Computed values

complex of added F and an N dangling bond (back bonds to two Ga and one Al) in the vicinity of the Al2O3–Al0.25Ga0.75N(0001) interface, 1.3 Å deep in Al0.25Ga0.75N, interface 2, N-face (000-1) Al0.25Ga0.75N/Al2O3
functional: hybrid DFT (HSE06)
remark: one site in one model; the site was built around H, so may be tight; a lower structure may be missing; not checked against measurements
F binding energy (positive if bound) relative to interstitial F 5.1 Å into Al0.25Ga0.75N, Fermi level at the Al0.25Ga0.75N VBM: 3.62 eV